Relaxed structures from a DFT study of interstitial Li at the Si core of the Frank partial of vacancy type in SiC (P63mc)

They can include metastable forms and reference structures, such as a clean host or a free molecule. Learned potentials proposed many of the starting structures, and made any amorphous part.

The defect in the perfect supercell (C384LiSi384, charge +1), relaxed in r2SCAN:
769
Lattice="15.992 -20.1532 0 15.992 20.1532 0 0 0 12.3107" pbc="T T T"
C 15.99 -18.265 0.004
C 17.772 -15.719 0.006
Si 15.988 -15.102 0.006
C 10.66 -13.226 0
C 15.992 -13.222 0.001
C 21.323 -13.226 0
Si 14.212 -12.59 0.001
Si 19.549 -12.59 0.001
C 8.884 -10.701 0
C 14.215 -10.699 0
C 19.546 -10.699 0
Si 10.66 -10.076 0.001
Si 15.992 -10.074 0.001
Si 21.324 -10.075 0
C 10.661 -8.189 0
C 15.992 -8.188 0
C 21.323 -8.188 0
Si 7.109 -7.56 0
Si 12.438 -7.557 0
Si 17.769 -7.556 0
Si 23.1 -7.558 0
C 7.109 -5.665 0
C 12.438 -5.663 0
C 17.769 -5.663 0
C 23.099 -5.663 0
Si 5.334 -5.045 0.001
Si 10.662 -5.04 0
Si 15.992 -5.039 0
Si 21.322 -5.039 0
Si 26.651 -5.042 0
C 5.335 -3.155 0.001
C 10.662 -3.151 0
C 15.992 -3.151 0
C 21.322 -3.151 0
C 26.652 -3.152 0.001
Si 3.562 -2.535 0.006
Si 8.887 -2.521 0
Si 14.216 -2.52 0
Si 19.545 -2.52 0
Si 24.873 -2.521 0
C 3.568 -0.636 0.013
C 8.886 -0.626 0
C 14.215 -0.625 0
C 19.545 -0.625 0
C 24.874 -0.626 0
C 30.189 -0.636 0.006
Si 5.348 -0.003 0.005
Si 10.665 -0.002 0
Si 15.992 -0.001 0
Si 21.321 -0.001 0
Si 26.647 -0.002 0.001
C 5.331 1.886 0.002
C 10.662 1.887 0
C 15.992 1.887 0
C 21.322 1.887 0
C 26.647 1.887 0.002
Si 7.114 2.52 0.001
Si 12.44 2.518 0
Si 17.769 2.518 0
Si 23.096 2.519 0.001
Si 28.414 2.523 0.006
C 7.108 4.413 0
C 12.438 4.413 0
C 17.769 4.413 0
C 23.099 4.413 0
C 28.428 4.415 0.001
Si 5.335 5.041 0.002
Si 10.663 5.037 0
Si 15.992 5.036 0
Si 21.321 5.037 0
Si 26.647 5.04 0.001
C 10.662 6.926 0
C 15.992 6.925 0
C 21.322 6.926 0
Si 8.886 7.557 0
Si 14.216 7.556 0
Si 19.545 7.556 0
Si 24.874 7.558 0
C 8.885 9.451 0
C 14.215 9.451 0
C 19.546 9.451 0
Si 10.662 10.074 0
Si 15.992 10.073 0
Si 21.323 10.074 0
C 10.661 11.963 0
C 15.992 11.963 0
C 21.323 11.964 0
Si 12.437 12.592 0
Si 17.769 12.591 0
C 12.437 14.488 0.001
C 17.769 14.489 0
Si 15.991 15.107 0.001
C 15.991 17.003 0.002
Si 14.205 17.618 0.003
Si 17.804 -17.583 0.06
Si 15.957 20.099 0.059
Si 15.096 -17.631 1.549
C 15.103 -15.74 1.539
Si 13.322 -15.112 1.54
Si 18.665 -15.099 1.55
C 13.326 -13.226 1.539
C 18.659 -13.22 1.541
Si 11.547 -12.594 1.539
Si 16.881 -12.589 1.541
C 11.55 -10.701 1.539
C 16.881 -10.699 1.539
C 22.211 -10.701 1.539
Si 7.995 -10.078 1.539
Si 13.326 -10.075 1.54
Si 18.658 -10.074 1.54
C 7.996 -8.19 1.539
C 13.327 -8.188 1.539
C 18.657 -8.188 1.539
C 23.988 -8.189 1.539
Si 9.773 -7.558 1.539
Si 15.103 -7.556 1.539
Si 20.434 -7.557 1.539
Si 25.765 -7.559 1.539
C 9.774 -5.664 1.539
C 15.104 -5.663 1.539
C 20.434 -5.663 1.539
C 25.764 -5.664 1.539
Si 7.998 -5.042 1.539
Si 13.327 -5.039 1.539
Si 18.657 -5.039 1.539
Si 23.987 -5.04 1.539
C 2.667 -3.155 1.542
C 7.998 -3.152 1.539
C 13.327 -3.151 1.539
C 18.657 -3.151 1.539
C 23.987 -3.151 1.539
C 29.315 -3.155 1.542
Si 6.224 -2.523 1.541
Si 11.551 -2.52 1.539
Si 16.88 -2.52 1.539
Si 22.209 -2.52 1.539
Si 27.537 -2.523 1.54
C 6.224 -0.627 1.542
C 11.551 -0.625 1.539
C 16.88 -0.625 1.539
C 22.21 -0.625 1.539
C 27.536 -0.627 1.541
Si 2.671 -0.005 1.545
Si 8.003 -0.002 1.54
Si 13.328 -0.001 1.539
Si 18.657 -0.001 1.539
Si 23.984 -0.001 1.54
Si 29.304 -0.003 1.548
C 7.997 1.887 1.539
C 13.327 1.887 1.539
C 18.657 1.887 1.539
C 23.986 1.887 1.54
C 29.317 1.886 1.538
Si 4.457 2.523 1.547
Si 9.777 2.519 1.539
Si 15.104 2.518 1.539
Si 20.433 2.518 1.539
Si 25.759 2.52 1.541
C 4.444 4.415 1.54
C 9.774 4.413 1.539
C 15.104 4.413 1.539
C 20.434 4.413 1.539
C 25.764 4.413 1.54
Si 7.999 5.038 1.54
Si 13.328 5.037 1.539
Si 18.657 5.036 1.539
Si 23.985 5.038 1.539
C 7.996 6.926 1.539
C 13.327 6.925 1.539
C 18.657 6.925 1.539
C 23.987 6.926 1.539
Si 6.222 7.559 1.54
Si 11.551 7.556 1.539
Si 16.88 7.555 1.539
Si 22.21 7.557 1.539
C 11.55 9.451 1.539
C 16.881 9.451 1.539
C 22.211 9.451 1.539
Si 7.997 10.076 1.539
Si 13.327 10.073 1.539
Si 18.657 10.073 1.539
C 13.326 11.963 1.539
C 18.657 11.963 1.539
Si 15.103 12.591 1.539
Si 20.435 12.592 1.539
C 15.103 14.489 1.539
C 20.435 14.488 1.539
Si 13.324 15.107 1.54
Si 18.659 15.106 1.541
Si 16.883 17.618 1.547
C 0.893 -0.636 1.556
C 2.676 1.887 1.556
C 15.994 -18.267 3.078
Si 17.771 -17.63 3.089
C 17.77 -15.737 3.079
Si 15.992 -15.111 3.08
C 10.661 -13.227 3.078
C 15.992 -13.226 3.078
C 21.324 -13.226 3.078
Si 14.214 -12.593 3.078
Si 19.549 -12.59 3.08
C 8.884 -10.702 3.078
C 14.215 -10.701 3.078
C 19.547 -10.699 3.078
Si 10.661 -10.077 3.078
Si 15.991 -10.075 3.078
Si 21.324 -10.075 3.078
C 10.662 -8.189 3.078
C 15.992 -8.188 3.078
C 21.323 -8.188 3.078
Si 7.108 -7.56 3.078
Si 12.438 -7.557 3.078
Si 17.769 -7.556 3.078
Si 23.1 -7.558 3.078
C 7.108 -5.664 3.078
C 12.439 -5.663 3.078
C 17.769 -5.663 3.078
C 23.099 -5.663 3.078
Si 5.333 -5.043 3.078
Si 10.662 -5.04 3.078
Si 15.992 -5.039 3.078
Si 21.322 -5.039 3.078
Si 26.651 -5.042 3.078
C 5.332 -3.152 3.078
C 10.662 -3.151 3.078
C 15.992 -3.151 3.078
C 21.322 -3.151 3.078
C 26.652 -3.152 3.079
Si 3.558 -2.524 3.08
Si 8.888 -2.521 3.078
Si 14.216 -2.52 3.078
Si 19.545 -2.52 3.078
Si 24.873 -2.521 3.078
C 3.556 -0.626 3.079
C 8.887 -0.626 3.078
C 14.216 -0.625 3.078
C 19.545 -0.625 3.078
C 24.874 -0.626 3.078
C 30.206 -0.627 3.079
Si 5.337 -0.002 3.079
Si 10.665 -0.001 3.078
Si 15.992 -0.001 3.078
Si 21.321 -0.001 3.078
Si 26.646 -0.002 3.08
C 5.336 1.887 3.081
C 10.663 1.887 3.078
C 15.992 1.887 3.078
C 21.322 1.887 3.078
C 26.652 1.887 3.078
Si 7.115 2.52 3.079
Si 12.441 2.518 3.078
Si 17.768 2.518 3.078
Si 23.096 2.519 3.078
Si 28.425 2.52 3.08
C 7.109 4.414 3.078
C 12.439 4.413 3.078
C 17.769 4.413 3.078
C 23.099 4.413 3.078
C 28.43 4.413 3.078
Si 5.336 5.041 3.08
Si 10.663 5.037 3.078
Si 15.992 5.036 3.078
Si 21.321 5.037 3.078
Si 26.65 5.039 3.078
C 10.662 6.926 3.078
C 15.992 6.925 3.078
C 21.322 6.926 3.078
Si 8.886 7.558 3.078
Si 14.215 7.556 3.078
Si 19.545 7.556 3.078
Si 24.875 7.557 3.078
C 8.885 9.451 3.078
C 14.215 9.451 3.078
C 19.546 9.451 3.078
Si 10.662 10.074 3.078
Si 15.992 10.073 3.078
Si 21.323 10.074 3.078
C 10.661 11.963 3.078
C 15.992 11.963 3.078
C 21.323 11.963 3.078
Si 12.437 12.592 3.078
Si 17.769 12.591 3.078
C 12.437 14.488 3.079
C 17.768 14.488 3.079
Si 15.991 15.106 3.079
C 15.99 16.998 3.08
Si 14.212 17.628 3.079
Si 15.988 20.149 3.089
Si 15.1 -17.632 4.617
C 15.103 -15.739 4.617
Si 13.324 -15.113 4.617
Si 18.661 -15.11 4.617
C 13.327 -13.227 4.617
C 18.658 -13.225 4.617
Si 11.548 -12.595 4.617
Si 16.881 -12.592 4.617
C 11.55 -10.701 4.617
C 16.881 -10.7 4.617
C 22.212 -10.701 4.617
Si 7.996 -10.078 4.617
Si 13.326 -10.076 4.617
Si 18.658 -10.074 4.617
C 7.996 -8.19 4.617
C 13.327 -8.189 4.617
C 18.657 -8.188 4.617
C 23.988 -8.189 4.617
Si 9.773 -7.558 4.617
Si 15.103 -7.557 4.617
Si 20.434 -7.557 4.617
Si 25.765 -7.559 4.617
C 9.773 -5.664 4.617
C 15.104 -5.663 4.617
C 20.434 -5.663 4.617
C 25.764 -5.664 4.617
Si 7.998 -5.041 4.617
Si 13.327 -5.039 4.617
Si 18.657 -5.039 4.617
Si 23.987 -5.04 4.617
C 2.666 -3.152 4.617
C 7.997 -3.151 4.617
C 13.327 -3.151 4.617
C 18.657 -3.151 4.617
C 23.987 -3.151 4.617
C 29.317 -3.153 4.617
Si 6.223 -2.522 4.617
Si 11.552 -2.52 4.617
Si 16.88 -2.52 4.617
Si 22.209 -2.52 4.617
Si 27.538 -2.522 4.617
C 0.89 -0.628 4.617
C 6.221 -0.626 4.617
C 11.551 -0.625 4.617
C 16.88 -0.625 4.617
C 22.209 -0.625 4.617
C 27.539 -0.626 4.617
Si 2.668 -0.003 4.617
Si 8.001 -0.002 4.617
Si 13.329 -0.001 4.617
Si 18.657 -0.001 4.617
Si 23.984 -0.001 4.617
Si 29.313 -0.003 4.617
C 2.669 1.886 4.617
C 8 1.887 4.617
C 13.327 1.887 4.617
C 18.657 1.887 4.617
C 23.987 1.887 4.617
C 29.318 1.887 4.617
Si 4.448 2.521 4.617
Si 9.778 2.519 4.617
Si 15.104 2.518 4.617
Si 20.432 2.518 4.617
Si 25.761 2.519 4.617
C 4.443 4.414 4.617
C 9.774 4.413 4.617
C 15.104 4.413 4.617
C 20.434 4.413 4.617
C 25.764 4.413 4.617
Si 8 5.039 4.617
Si 13.328 5.037 4.617
Si 18.657 5.036 4.617
Si 23.985 5.038 4.617
C 7.997 6.926 4.617
C 13.327 6.925 4.617
C 18.657 6.925 4.617
C 23.988 6.926 4.617
Si 6.222 7.56 4.617
Si 11.551 7.556 4.617
Si 16.88 7.555 4.617
Si 22.21 7.556 4.617
C 11.55 9.451 4.617
C 16.881 9.451 4.617
C 22.211 9.451 4.617
Si 7.997 10.076 4.617
Si 13.327 10.073 4.617
Si 18.657 10.073 4.617
C 13.326 11.963 4.617
C 18.658 11.963 4.617
Si 15.103 12.591 4.617
Si 20.435 12.592 4.617
C 15.102 14.487 4.617
C 20.434 14.489 4.617
Si 13.325 15.109 4.617
Si 18.658 15.109 4.617
Si 16.881 17.627 4.617
Si 17.771 -17.63 6.145
Si 15.988 20.149 6.144
C 15.994 -18.267 6.156
C 17.77 -15.737 6.155
Si 15.992 -15.111 6.154
C 10.661 -13.227 6.155
C 15.992 -13.226 6.156
C 21.324 -13.226 6.155
Si 14.214 -12.593 6.155
Si 19.549 -12.59 6.153
C 8.884 -10.702 6.155
C 14.215 -10.701 6.155
C 19.547 -10.699 6.155
Si 10.661 -10.077 6.155
Si 15.992 -10.074 6.155
Si 21.324 -10.075 6.155
C 10.662 -8.189 6.155
C 15.992 -8.188 6.155
C 21.323 -8.188 6.155
Si 7.108 -7.56 6.155
Si 12.438 -7.557 6.155
Si 17.769 -7.556 6.155
Si 23.1 -7.558 6.155
C 7.108 -5.664 6.155
C 12.439 -5.663 6.155
C 17.769 -5.663 6.155
C 23.099 -5.663 6.156
Si 5.333 -5.043 6.155
Si 10.662 -5.04 6.155
Si 15.992 -5.039 6.155
Si 21.322 -5.039 6.155
Si 26.651 -5.042 6.155
C 5.332 -3.152 6.155
C 10.662 -3.151 6.155
C 15.992 -3.151 6.155
C 21.322 -3.151 6.155
C 26.652 -3.152 6.155
Si 3.558 -2.524 6.154
Si 8.888 -2.521 6.155
Si 14.216 -2.52 6.155
Si 19.545 -2.52 6.155
Si 24.873 -2.521 6.155
C 3.556 -0.626 6.155
C 8.887 -0.626 6.155
C 14.216 -0.625 6.155
C 19.545 -0.625 6.155
C 24.874 -0.625 6.155
C 30.206 -0.627 6.155
Si 5.337 -0.002 6.154
Si 10.665 -0.001 6.155
Si 15.992 -0.001 6.155
Si 21.321 -0.001 6.155
Si 26.647 -0.002 6.154
C 5.336 1.887 6.153
C 10.663 1.887 6.156
C 15.992 1.887 6.155
C 21.322 1.887 6.155
C 26.652 1.887 6.155
Si 7.115 2.52 6.154
Si 12.441 2.518 6.156
Si 17.768 2.518 6.155
Si 23.096 2.519 6.155
Si 28.425 2.52 6.154
C 7.109 4.413 6.155
C 12.439 4.413 6.156
C 17.769 4.413 6.155
C 23.099 4.413 6.155
C 28.43 4.414 6.155
Si 5.336 5.041 6.154
Si 10.663 5.037 6.155
Si 15.992 5.036 6.155
Si 21.321 5.037 6.155
Si 26.65 5.039 6.155
C 10.662 6.926 6.156
C 15.992 6.925 6.155
C 21.322 6.925 6.155
Si 8.886 7.557 6.156
Si 14.215 7.556 6.155
Si 19.545 7.556 6.155
Si 24.875 7.557 6.155
C 8.885 9.451 6.156
C 14.215 9.451 6.155
C 19.546 9.451 6.155
Si 10.662 10.074 6.155
Si 15.992 10.073 6.155
Si 21.323 10.074 6.155
C 10.661 11.963 6.155
C 15.992 11.963 6.156
C 21.323 11.963 6.155
Si 12.437 12.592 6.155
Si 17.769 12.591 6.155
C 12.437 14.488 6.155
C 17.769 14.488 6.155
Si 15.991 15.106 6.154
C 15.99 16.998 6.153
Si 14.212 17.628 6.154
Si 15.096 -17.631 7.685
C 15.103 -15.74 7.695
Si 13.322 -15.112 7.693
Si 18.665 -15.1 7.684
C 13.326 -13.226 7.694
C 18.659 -13.22 7.692
Si 11.547 -12.594 7.694
Si 16.881 -12.59 7.692
C 11.55 -10.701 7.694
C 16.881 -10.699 7.694
C 22.211 -10.701 7.694
Si 7.995 -10.078 7.694
Si 13.326 -10.075 7.694
Si 18.658 -10.074 7.694
C 7.996 -8.19 7.694
C 13.327 -8.188 7.694
C 18.657 -8.188 7.694
C 23.988 -8.189 7.694
Si 9.773 -7.558 7.694
Si 15.103 -7.556 7.694
Si 20.434 -7.557 7.694
Si 25.765 -7.559 7.694
C 9.774 -5.664 7.694
C 15.104 -5.663 7.694
C 20.434 -5.663 7.694
C 25.764 -5.664 7.694
Si 7.998 -5.042 7.694
Si 13.327 -5.039 7.694
Si 18.657 -5.039 7.694
Si 23.987 -5.04 7.694
C 2.667 -3.155 7.692
C 7.998 -3.152 7.694
C 13.327 -3.151 7.694
C 18.657 -3.151 7.694
C 23.987 -3.151 7.694
C 29.316 -3.155 7.692
Si 6.224 -2.523 7.693
Si 11.552 -2.52 7.694
Si 16.881 -2.519 7.694
Si 22.209 -2.52 7.694
Si 27.537 -2.523 7.693
C 0.893 -0.636 7.678
C 6.225 -0.627 7.691
C 11.551 -0.625 7.694
C 16.88 -0.625 7.694
C 22.21 -0.625 7.694
C 27.536 -0.627 7.693
Si 2.67 -0.005 7.689
Si 8.003 -0.002 7.693
Si 13.328 -0.001 7.694
Si 18.657 -0.001 7.694
Si 23.984 -0.001 7.694
Si 29.304 -0.003 7.685
C 2.676 1.887 7.678
C 7.997 1.887 7.694
C 13.327 1.887 7.694
C 18.657 1.887 7.694
C 23.986 1.887 7.694
C 29.317 1.886 7.696
Si 4.457 2.523 7.687
Si 9.777 2.519 7.694
Si 15.104 2.518 7.694
Si 20.433 2.518 7.694
Si 25.758 2.52 7.692
C 4.444 4.415 7.693
C 9.774 4.413 7.694
C 15.104 4.413 7.694
C 20.434 4.413 7.694
C 25.764 4.414 7.694
Si 7.999 5.038 7.694
Si 13.328 5.037 7.694
Si 18.657 5.036 7.694
Si 23.985 5.038 7.694
C 7.996 6.926 7.695
C 13.327 6.925 7.694
C 18.657 6.925 7.694
C 23.987 6.926 7.694
Si 6.222 7.559 7.694
Si 11.551 7.556 7.694
Si 16.88 7.555 7.694
Si 22.21 7.557 7.694
C 11.55 9.451 7.694
C 16.881 9.451 7.694
C 22.211 9.451 7.694
Si 7.997 10.076 7.694
Si 13.327 10.073 7.694
Si 18.657 10.073 7.694
C 13.326 11.963 7.694
C 18.657 11.963 7.694
Si 15.103 12.591 7.694
Si 20.435 12.592 7.694
C 15.103 14.489 7.694
C 20.435 14.488 7.694
Si 13.324 15.107 7.693
Si 18.659 15.106 7.693
Si 16.883 17.617 7.687
C 15.99 -18.266 9.23
Si 17.804 -17.584 9.174
C 17.772 -15.719 9.228
Si 15.988 -15.102 9.227
C 10.66 -13.226 9.233
C 15.992 -13.222 9.233
C 21.323 -13.226 9.233
Si 14.212 -12.59 9.232
Si 19.549 -12.59 9.232
C 8.884 -10.701 9.233
C 14.215 -10.699 9.233
C 19.546 -10.699 9.233
Si 10.66 -10.076 9.233
Si 15.992 -10.074 9.233
Si 21.324 -10.075 9.233
C 10.661 -8.189 9.233
C 15.992 -8.188 9.233
C 21.323 -8.188 9.233
Si 7.109 -7.56 9.233
Si 12.438 -7.557 9.233
Si 17.769 -7.556 9.233
Si 23.1 -7.558 9.233
C 7.109 -5.665 9.233
C 12.439 -5.663 9.233
C 17.769 -5.663 9.233
C 23.099 -5.663 9.233
Si 5.334 -5.045 9.233
Si 10.662 -5.04 9.233
Si 15.992 -5.039 9.233
Si 21.322 -5.039 9.233
Si 26.651 -5.042 9.233
C 5.335 -3.155 9.232
C 10.662 -3.151 9.233
C 15.992 -3.151 9.233
C 21.322 -3.151 9.233
C 26.652 -3.152 9.233
Si 3.562 -2.535 9.227
Si 8.887 -2.521 9.233
Si 14.216 -2.52 9.233
Si 19.545 -2.52 9.233
Si 24.873 -2.521 9.233
C 3.569 -0.636 9.221
C 8.886 -0.626 9.233
C 14.216 -0.625 9.233
C 19.545 -0.625 9.233
C 24.874 -0.626 9.233
C 30.189 -0.636 9.228
Si 5.348 -0.004 9.228
Si 10.665 -0.002 9.233
Si 15.992 -0.001 9.233
Si 21.321 -0.001 9.233
Si 26.647 -0.002 9.232
C 5.331 1.886 9.232
C 10.662 1.887 9.233
C 15.992 1.887 9.233
C 21.322 1.887 9.233
C 26.647 1.887 9.232
Si 7.114 2.52 9.233
Si 12.44 2.518 9.233
Si 17.769 2.518 9.233
Si 23.096 2.519 9.233
Si 28.414 2.523 9.227
C 7.108 4.413 9.233
C 12.438 4.413 9.233
C 17.769 4.413 9.233
C 23.099 4.413 9.233
C 28.428 4.415 9.233
Si 5.335 5.041 9.232
Si 10.663 5.037 9.233
Si 15.992 5.036 9.233
Si 21.321 5.037 9.233
Si 26.647 5.04 9.232
C 10.662 6.926 9.233
C 15.992 6.925 9.233
C 21.322 6.926 9.233
Si 8.886 7.557 9.233
Si 14.216 7.556 9.233
Si 19.545 7.556 9.233
Si 24.874 7.558 9.233
C 8.885 9.451 9.233
C 14.215 9.451 9.233
C 19.546 9.451 9.233
Si 10.662 10.074 9.233
Si 15.992 10.073 9.233
Si 21.323 10.074 9.233
C 10.661 11.963 9.233
C 15.992 11.963 9.233
C 21.323 11.963 9.233
Si 12.437 12.592 9.233
Si 17.769 12.591 9.233
C 12.437 14.488 9.233
C 17.769 14.489 9.233
Si 15.991 15.107 9.233
C 15.991 17.003 9.232
Si 14.205 17.618 9.231
Si 15.956 20.098 9.174
Li 16.881 -18.895 10.772
Si 15.033 -17.584 10.772
C 15.096 -15.719 10.772
Si 13.312 -15.1 10.772
Si 18.666 -15.102 10.772
C 13.323 -13.22 10.772
C 18.658 -13.222 10.772
Si 11.545 -12.591 10.772
Si 16.881 -12.589 10.772
C 11.549 -10.699 10.772
C 16.881 -10.699 10.772
C 22.211 -10.701 10.772
Si 7.995 -10.078 10.772
Si 13.325 -10.075 10.772
Si 18.658 -10.074 10.772
C 7.996 -8.19 10.772
C 13.327 -8.188 10.772
C 18.657 -8.188 10.772
C 23.988 -8.189 10.772
Si 9.773 -7.558 10.772
Si 15.103 -7.556 10.772
Si 20.434 -7.557 10.772
Si 25.765 -7.559 10.772
C 9.774 -5.664 10.772
C 15.104 -5.663 10.772
C 20.434 -5.663 10.772
C 25.764 -5.664 10.772
Si 7.998 -5.042 10.772
Si 13.327 -5.039 10.772
Si 18.657 -5.039 10.772
Si 23.987 -5.04 10.772
C 7.998 -3.152 10.772
C 13.327 -3.151 10.772
C 18.657 -3.151 10.772
C 23.987 -3.151 10.772
C 29.315 -3.155 10.772
C 2.667 -3.15 10.772
Si 6.224 -2.524 10.772
Si 11.551 -2.52 10.772
Si 16.88 -2.52 10.772
Si 22.209 -2.52 10.772
Si 27.536 -2.523 10.772
C 0.888 -0.631 10.772
C 6.222 -0.627 10.772
C 11.551 -0.625 10.772
C 16.88 -0.625 10.772
C 22.21 -0.625 10.772
C 27.539 -0.626 10.772
Si 2.735 -0.055 10.772
Si 8.003 -0.002 10.772
Si 13.328 -0.002 10.772
Si 18.657 -0.001 10.772
Si 23.984 -0.002 10.772
Si 29.308 -0.005 10.772
C 2.669 1.887 10.773
C 7.997 1.887 10.772
C 13.327 1.887 10.772
C 18.657 1.887 10.772
C 23.986 1.887 10.772
C 29.297 1.887 10.772
Si 4.457 2.522 10.772
Si 9.777 2.519 10.772
Si 15.104 2.518 10.772
Si 20.433 2.518 10.772
Si 25.758 2.52 10.772
C 4.442 4.413 10.772
C 9.773 4.413 10.772
C 15.104 4.413 10.772
C 20.434 4.413 10.772
C 25.764 4.414 10.772
Si 7.999 5.038 10.772
Si 13.328 5.037 10.772
Si 18.657 5.036 10.772
Si 23.985 5.038 10.772
C 7.996 6.926 10.772
C 13.327 6.925 10.772
C 18.657 6.925 10.772
C 23.988 6.926 10.772
Si 6.222 7.559 10.772
Si 11.551 7.556 10.772
Si 16.88 7.555 10.772
Si 22.21 7.557 10.772
C 11.55 9.451 10.772
C 16.881 9.451 10.772
C 22.211 9.451 10.772
Si 7.997 10.076 10.772
Si 13.327 10.074 10.772
Si 18.657 10.073 10.772
C 13.327 11.963 10.772
C 18.657 11.964 10.772
Si 15.103 12.591 10.772
Si 20.435 12.592 10.772
C 15.103 14.489 10.772
C 20.435 14.489 10.772
Si 13.324 15.106 10.772
Si 18.659 15.107 10.772
Si 16.881 17.617 10.772
